| crystal | system | method | remark | Δns in the atomic sphere relative to the same atom without the defect |
|---|---|---|---|---|
| amorphous InGaZnO₄ with a low mass density of 4.75 g cm⁻³ | In atom (with a share of the trapped electrons; neighbours O at 2.09, 2.18, 2.26 and 2.38 Å; nearest metal In at 2.84 Å; 1.64 Å from the defect) at an O vacancy holding one H (charge -1; as H on metal; the missing O was bonded to 3 In; nearest metals In at 1.6 Å, In at 1.9 Å, In at 2.1 Å, Zn at 3.0 Å and Zn at 3.3 Å) | DFT-r2SCAN | a learned potential made the glass; it may ionize in a larger cell; metals trap two of the electrons, and in HSE06 such forms are almost never as stable as charge +1 | 0.12 |